monoclinic SiGe₃O₈ (C2) | MACE-MPA-0 (machine-learned potential) | heat of formation: -2.1 eV/atom